Formula, Space group, Method, Calculated Eg [eV]
BaCaMn4Sb4, Pm, WC, 0.00
Ni5CoCu4Bi2, Cm, GGA-PBEsol, 0.00